Calculated properties

* an adlayer of MeCp on Ir(100), 1.86 nm² cell: rev-vdW-DF2 work function (2.1 per nm²) 4.01 eV, mean Bader charge per adsorbate (2.1 per nm²) -0.25 e, work function (2.7 per nm²) 3.77 eV, mean Bader charge per adsorbate (2.7 per nm²) -0.29 e
* Ti [#194], isolated 0.67 nm thick (10-11) slab, atomic layers: 6, termination: Ti (both surfaces), as-cut outer layer spacing: 0.37 Å: r2SCAN (remark: this method missed its lab check on elements' work functions; magnetic here, unlike the bulk, perhaps spuriously) work function 4.06 eV
* adlayer of Cp on Al/Cu-terminated η2-CuAl(001) (axes b < c < a), lateral cell area: 1.23 nm²: rev-vdW-DF2 work function (0.8 per nm²) 3.90 eV, mean Bader charge per adsorbate (0.8 per nm²) -0.71 e, work function (1.6 per nm²) 3.88 eV, mean Bader charge per adsorbate (1.6 per nm²) -0.74 e, work function (2.4 per nm²) 3.90 eV, mean Bader charge per adsorbate (2.4 per nm²) -0.74 e
* Ru(10-10) slab, initially bare, with N surface coverage of 4.4 atoms per square nanometre, A = 0.92 nm² per surface cell: RPBE//r2SCAN+rVV10 (remark: r2SCAN+rVV10 missed its lab check on level shifts; r2SCAN+rVV10's magnetism here may be an artefact) work function 5.17 eV, change in work function from the unmodified surface 0.61 eV
* Ag(111) slab, initially bare, with F surface coverage of 10.4 atoms per square nanometre, A = 0.86 nm² per surface cell: RPBE//r2SCAN+rVV10 (remark: a rebuilt layer, which a real surface needn't reach; r2SCAN+rVV10 missed its lab check on level shifts) work function 5.98 eV, change in work function from the unmodified surface 1.72 eV
* W2N [#141], isolated 0.43 nm thick (100) slab, thickness of 2 atomic planes: r2SCAN (remark: this method missed its lab check on elements' work functions) work function 4.25 eV
* Rh(111) slab, initially bare, with O surface coverage of 1.3 atoms per square nanometre, A = 0.75 nm² per surface cell: rev-vdW-DF2//r2SCAN+rVV10 (remark: its electronic state is in doubt; r2SCAN+rVV10 missed its lab check on level shifts; r2SCAN+rVV10's magnetism here may be an artefact) work function 5.59 eV, change in work function from the unmodified surface 0.15 eV
* initially bare Au(111), after adsorbing 10.3 O per nm², 0.87 nm² cell: RPBE//r2SCAN+rVV10 (remark: a rebuilt layer, which a real surface needn't reach; r2SCAN+rVV10 missed its lab check on level shifts) work function 5.56 eV, change in work function from the unmodified surface 0.57 eV
* WC [#187], isolated 0.71 nm thick (0001) slab, ordered array of 6.8 hydrogen adatoms per nm² on the upper face of 5 atomic layers ending in tungsten on both sides: PBEsol on rescaled r2SCAN geometries (remark: this method missed its lab check on elements' work functions) work function (mean of the top and bottom faces) 4.66 eV
* W(110)-(2×1)-O (0.5 ML O in threefold hollows), A = 1.13 nm² per surface cell: rev-vdW-DF2//r2SCAN+rVV10 work function 5.27 eV
* an adlayer of C2H5 on Al/Cu-terminated θ-CuAl2(101), 1.41 nm² cell: rev-vdW-DF2 (remark: the surface itself rearranges; may be far too high, as forms that rebuild the surface were set aside) work function (8.5 per nm²) 4.05 eV, mean Bader charge per adsorbate (8.5 per nm²) -0.67 e
* NiSi [#62], isolated 1.11 nm thick (001) slab, 16-atomic-layer slab, Si-terminated on both sides, unrelaxed spacing of 0.59 Å to the subsurface Ni layer, ordered H adlayer of 5.9 atoms/nm² on the top surface: r2SCAN (remark: this method missed its lab check on elements' work functions) work function (mean of the top and bottom faces) 4.65 eV
* NbAs [I41md], free-standing 0.69 nm thick (100) film, 4 atomic layers, with 2.4 Cl atoms/nm² adsorbed in an ordered layer on the top face: r2SCAN (remark: this method missed its lab check on elements' work functions) work function (mean of the top and bottom faces) 4.57 eV
* Cu3Al [Pmmn], free-standing 0.63 nm thick (100) film, with the a axis shorter than b, 3 atomic layers: r2SCAN (remark: this method missed its lab check on elements' work functions) work function 4.81 eV
* TiSi2 [#63], freestanding 1.23-nm-diameter nanowire oriented along the [001] direction, Ti10Si20 per period, 30 atoms in total: r2SCAN (remark: this method missed its lab check on elements' work functions) work function 3.94 eV
* Ni2Si [#62], freestanding 0.64-nm-diameter nanowire oriented along the [100] direction, Ni10Si5 per period, 15 atoms in total: PBEsol on rescaled r2SCAN geometries (remark: this method missed its lab check on elements' work functions; partly reconstructed from the ideal cut) work function 4.76 eV
* Al3Cu2 [#164], freestanding 0.99-nm-diameter nanowire oriented along the [10-10] direction, Al22Cu16 per period, 38 atoms in total: RPBE on rescaled r2SCAN geometries (remark: this method missed its lab check on elements' work functions; run without spin, though it may be magnetic) work function 4.27 eV
* AlSc [#221], isolated 0.84 nm thick (100) slab, 5 atomic planes, top and bottom surfaces terminated by aluminum: r2SCAN (remark: this method missed its lab check on elements' work functions) work function 3.87 eV
* Pt2Si [#139], isolated 1.22 nm thick (112) slab, thickness of 6 atomic planes: r2SCAN (remark: this method missed its lab check on elements' work functions) work function 5.29 eV
* single Hf atom on free-standing ML 1T-TiS2 with a top-bottom S vacancy pair at the shortest possible separation, relaxed adsorbed position, 46 atoms per periodic cell of the sheet: r2SCAN+rVV10 work function (on the atom's side) 4.96 eV
* initially bare ZrN(100) with 1.2 N per nm² removed and 3 F put in place of each, A = 0.84 nm² per surface cell: rev-vdW-DF2//r2SCAN+rVV10 work function 3.88 eV, change in work function from the unmodified surface 1.16 eV
* Al-terminated D023-ZrAl3(110) covered by a CH3O adlayer, lateral cell area: 1.47 nm²: rev-vdW-DF2 work function (0.7 per nm²) 3.90 eV, mean Bader charge per adsorbate (0.7 per nm²) -0.96 e, work function (2.7 per nm²) 3.13 eV, mean Bader charge per adsorbate (2.7 per nm²) -0.97 e, work function (4.1 per nm²) 2.67 eV, mean Bader charge per adsorbate (4.1 per nm²) -0.98 e
* Al3Pd2 [#164], isolated 1.48 nm thick (11-20) slab, thickness of 7 atomic planes: RPBE on rescaled r2SCAN geometries (remark: this method missed its lab check on elements' work functions) work function 4.57 eV
* Mo(211) slab, initially bare, with Br surface coverage of 8.3 atoms per square nanometre, A = 0.97 nm² per surface cell: r2SCAN+rVV10 (remark: r2SCAN+rVV10's magnetism here may be an artefact; this method missed its lab check on level shifts) work function 4.75 eV, change in work function from the unmodified surface 0.55 eV
* initially bare VN(100), after replacing 3.0 N per nm² by 3 Cl each, 0.67 nm² cell: r2SCAN+rVV10 (remark: a rebuilt layer, which a real surface needn't reach; its electronic state is in doubt) work function 5.30 eV, change in work function from the unmodified surface 1.66 eV
* initially bare CoSi2(111), ending in a Si-Co-Si trilayer, after adsorbing 3.6 Cl per nm², 1.10 nm² cell: RPBE//r2SCAN+rVV10 work function 5.33 eV, change in work function from the unmodified surface 0.28 eV
* Ta2Si [#140], isolated 0.41 nm thick (100) slab, 4 atomic planes, top and bottom surfaces terminated by silicon: r2SCAN (remark: this method missed its lab check on elements' work functions) work function 4.70 eV
* AlNi [#221], freestanding 1.94-nm-diameter nanowire oriented along the [110] direction, Al51Ni51 per period, 102 atoms in total: r2SCAN (remark: this method missed its lab check on elements' work functions) work function 4.48 eV
* TaN [#187], isolated 1.3 nm thick (0001) slab, ordered array of 6.7 chlorine adatoms per nm² on the upper face of 9 atomic layers ending in tantalum on both sides: PBEsol on rescaled r2SCAN geometries (remark: this method missed its lab check on elements' work functions) work function (mean of the top and bottom faces) 4.62 eV
* initially bare Al(100), after adsorbing 9.4 Br per nm², 1.27 nm² cell: rev-vdW-DF2//r2SCAN+rVV10 (remark: a rebuilt layer, which a real surface needn't reach; r2SCAN+rVV10 missed its lab check on level shifts) work function 5.48 eV, change in work function from the unmodified surface 1.04 eV